When perovskite RbMnF3 (Pm-3m) is calculated with PBEsol+U (remark: not the ground state), the largest spin moment on one atom is 4.530 μB.